crystal  functional  result
rutile IrO₂(100)/cubic LaRu₂(110) interface  r2SCAN+rVV10  work of separation W_sep 4.11 J m-2; shortest interatomic distance across the interface 1.95 Å; work function of IrO₂ minus that of LaRu₂ 3.38 eV
hexagonal Hf(10-10)/cubic ZrN(100) interface  r2SCAN+rVV10  work of separation W_sep 3.10 J m-2; shortest interatomic distance across the interface 2.30 Å; work function of Hf minus that of ZrN 1.79 eV
Fm-3m Cs2ZrCl6(111) on Fm-3m Cs2TeCl6(111)  r2SCAN+rVV10 with HSE06 band edges  valence band discontinuity ΔEv (positive if higher in Cs₂ZrCl₆) -1.21 eV; conduction band discontinuity ΔEc (positive if higher in Cs₂ZrCl₆) 0.521 eV
cubic ZnSe(110)/palmierite-type Ba₃V₂O₈(01-12)  r2SCAN+rVV10 with HSE06 band edges  valence band discontinuity ΔEv (positive if higher in ZnSe) 2.64 eV; conduction band discontinuity ΔEc (positive if higher in ZnSe) -0.362 eV